Calculated properties

crystal, space group, method, remark, result
Al5P2As3, I-4m2, PET-OMAD-S (machine-learned potential), -, single-crystal elastic constant C44 50.43 GPa; Poisson's ratio from the Hill-averaged bulk and shear moduli 0.278; Vickers hardness (empirical model) 5.794 GPa; polycrystalline longitudinal sound velocity 6.240 km s⁻¹; vt (polycrystal) 3.463 km s⁻¹; elastic Debye temperature θD 410.6 K
Zn4P2IBr, No. 82, PET-OMAD-S (machine-learned potential), -, single-crystal elastic constant C44 23.08 GPa; Poisson's ratio from the Hill-averaged bulk and shear moduli 0.321; polycrystalline longitudinal sound velocity 3.830 km s⁻¹; vt (polycrystal) 1.969 km s⁻¹; elastic Debye temperature θD 227.7 K
Y4SiGeS2, No. 119, GGA-PBEsol, -, single-crystal elastic constant C44 34.07 GPa; Poisson's ratio from the Hill-averaged bulk and shear moduli 0.238; polycrystalline longitudinal sound velocity 5.614 km s⁻¹; vt (polycrystal) 3.293 km s⁻¹; elastic Debye temperature θD 385.8 K
Ga4PAsSb2, No. 156, GGA-PBEsol, -, single-crystal elastic constant C44 28.73 GPa; Poisson's ratio from the Hill-averaged bulk and shear moduli 0.262; Vickers hardness (empirical model) 5.161 GPa; polycrystalline longitudinal sound velocity 4.499 km s⁻¹; vt (polycrystal) 2.554 km s⁻¹; elastic Debye temperature θD 289.5 K
TiVMoPt, F-43m, GGA-PBEsol, -, single-crystal elastic constant C44 88.42 GPa; isotropically averaged Drude plasma energy 3.838 eV; orientation-averaged ρλ product 9.927 10⁻¹⁶ Ω m²; Poisson's ratio from the Hill-averaged bulk and shear moduli 0.324; polycrystalline longitudinal sound velocity 5.619 km s⁻¹; vt (polycrystal) 2.869 km s⁻¹
MgAl2Se4, No. 121, PET-MAD-S 1.6 (machine-learned potential), -, single-crystal elastic constant C44 25.38 GPa; Poisson's ratio from the Hill-averaged bulk and shear moduli 0.272
Ba2AgCuBi2, No. 187, MACE-MPA-0 (machine-learned potential), -, single-crystal elastic constant C44 20.73 GPa; Poisson's ratio from the Hill-averaged bulk and shear moduli 0.245; polycrystalline longitudinal sound velocity 2.828 km s⁻¹; vt (polycrystal) 1.644 km s⁻¹; elastic Debye temperature θD 170.5 K
Mg2SnSiN4, No. 121, PET-OMAD-S (machine-learned potential), -, single-crystal elastic constant C44 106.5 GPa; Poisson's ratio from the Hill-averaged bulk and shear moduli 0.276
LaPdZn2, R3m, SevenNet-l3i5 (machine-learned potential), -, single-crystal elastic constant C44 11.97 GPa; Poisson's ratio from the Hill-averaged bulk and shear moduli 0.397; polycrystalline longitudinal sound velocity 3.491 km s⁻¹; vt (polycrystal) 1.441 km s⁻¹; elastic Debye temperature θD 175.5 K
CsYCdBr6, P312, PET-OMAD-S+D3(BJ) (machine-learned potential), doubtful: it relaxed to a cell whose proportions differ from the given one's by over 8%, single-crystal elastic constant C44 5.89 GPa; Poisson's ratio from the Hill-averaged bulk and shear moduli 0.350; polycrystalline longitudinal sound velocity 2.259 km s⁻¹; vt (polycrystal) 1.086 km s⁻¹; elastic Debye temperature θD 110.3 K
Ca2AuSn, No. 123, PET-OMAD-S (machine-learned potential), -, single-crystal elastic constant C44 33.77 GPa; Poisson's ratio from the Hill-averaged bulk and shear moduli 0.290; polycrystalline longitudinal sound velocity 3.409 km s⁻¹; vt (polycrystal) 1.855 km s⁻¹; elastic Debye temperature θD 211.2 K
Li7O2Cl3, No. 139, PET-OMat-S (machine-learned potential), -, single-crystal elastic constant C44 27.59 GPa; Poisson's ratio from the Hill-averaged bulk and shear moduli 0.239; polycrystalline longitudinal sound velocity 6.339 km s⁻¹; vt (polycrystal) 3.714 km s⁻¹; elastic Debye temperature θD 523.9 K
MgY2ScAs, No. 123, SevenNet-0 (machine-learned potential), -, single-crystal elastic constant C44 6.85 GPa; Poisson's ratio from the Hill-averaged bulk and shear moduli 0.348; polycrystalline longitudinal sound velocity 4.481 km s⁻¹; vt (polycrystal) 2.164 km s⁻¹; elastic Debye temperature θD 232.5 K
SrMgS2O8, P-3m1, MACE-MPA-0 (machine-learned potential), -, single-crystal elastic constant C44 30.88 GPa; Poisson's ratio from the Hill-averaged bulk and shear moduli 0.291; polycrystalline longitudinal sound velocity 5.287 km s⁻¹; vt (polycrystal) 2.872 km s⁻¹; elastic Debye temperature θD 397.9 K
In2Ga2AlN5, No. 160, PET-MAD-S 1.6 (machine-learned potential), -, single-crystal elastic constant C44 66.73 GPa; Poisson's ratio from the Hill-averaged bulk and shear moduli 0.291; Vickers hardness (empirical model) 12.27 GPa; polycrystalline longitudinal sound velocity 6.761 km s⁻¹; vt (polycrystal) 3.667 km s⁻¹; elastic Debye temperature θD 520.6 K
PrSeF, P4/nmm, GGA-PBEsol, -, single-crystal elastic constant C44 47.89 GPa; maximum atom-resolved spin moment 1.951 Bohr magnetons; Poisson's ratio from the Hill-averaged bulk and shear moduli 0.284; polycrystalline longitudinal sound velocity 4.575 km s⁻¹; vt (polycrystal) 2.510 km s⁻¹; elastic Debye temperature θD 313.1 K
Eu4CdSTe4, R3m, PET-OMat-S (machine-learned potential), -, single-crystal elastic constant C44 21.56 GPa; Poisson's ratio from the Hill-averaged bulk and shear moduli 0.288; polycrystalline longitudinal sound velocity 3.117 km s⁻¹; vt (polycrystal) 1.700 km s⁻¹; elastic Debye temperature θD 177.8 K
Mg3CuGa2Al3, P-62m, SevenNet-0 (machine-learned potential), -, single-crystal elastic constant C44 12.54 GPa; Poisson's ratio from the Hill-averaged bulk and shear moduli 0.399; polycrystalline longitudinal sound velocity 4.716 km s⁻¹; vt (polycrystal) 1.937 km s⁻¹; elastic Debye temperature θD 248.7 K
MgLu2HfO6, No. 148, MACE-MPA-0 (machine-learned potential), -, single-crystal elastic constant C44 44.86 GPa; Poisson's ratio from the Hill-averaged bulk and shear moduli 0.241; polycrystalline longitudinal sound velocity 4.952 km s⁻¹; vt (polycrystal) 2.893 km s⁻¹; elastic Debye temperature θD 408.3 K
Sr2NiCuSb2, No. 187, MACE-MPA-0 (machine-learned potential), -, single-crystal elastic constant C44 28.86 GPa; Poisson's ratio from the Hill-averaged bulk and shear moduli 0.251; polycrystalline longitudinal sound velocity 3.902 km s⁻¹; vt (polycrystal) 2.249 km s⁻¹; elastic Debye temperature θD 251.1 K
Ag2HgSiTe4, No. 121, GGA-PBEsol, -, single-crystal elastic constant C44 21.20 GPa; highest zone-center phonon frequency of the computed cell 339.2 1/cm; Poisson's ratio from the Hill-averaged bulk and shear moduli 0.363; polycrystalline longitudinal sound velocity 3.235 km s⁻¹; vt (polycrystal) 1.499 km s⁻¹; elastic Debye temperature θD 160.8 K
SrSb2SnO6, No. 146, MACE-MPA-0 (machine-learned potential), -, single-crystal elastic constant C44 6.42 GPa; highest zone-center phonon frequency of the computed cell 630.9 1/cm; Poisson's ratio from the Hill-averaged bulk and shear moduli 0.340; polycrystalline longitudinal sound velocity 3.202 km s⁻¹; vt (polycrystal) 1.578 km s⁻¹; elastic Debye temperature θD 200.8 K
Ta5Ru3, No. 123, MACE-MPA-0 (machine-learned potential), doubtful: the cell is unstable against strain in DFT, single-crystal elastic constant C44 85.23 GPa; Poisson's ratio from the Hill-averaged bulk and shear moduli 0.386; polycrystalline longitudinal sound velocity 4.751 km s⁻¹; vt (polycrystal) 2.045 km s⁻¹; elastic Debye temperature θD 270.6 K
MnRh2Al3, No. 123, PET-OMat-S (machine-learned potential), -, single-crystal elastic constant C44 112.8 GPa; Poisson's ratio from the Hill-averaged bulk and shear moduli 0.259; polycrystalline longitudinal sound velocity 6.135 km s⁻¹; vt (polycrystal) 3.499 km s⁻¹; elastic Debye temperature θD 488.5 K